{"formula": "Al occupying Ti sites at the (101) twin plane in C54 TiSi₂", "case": "1.24 solute atoms nm⁻², cell setting with a shortest and c longest", "xc": "r2SCAN meta-GGA", "shortest Al-Si distance [Å]": 2.53, "shortest Al-Ti distance [Å]": 3.10, "Bader charge of the Al solute [e]": 1.86, "expansion normal to the boundary, relative to the clean one [Å]": 0.02}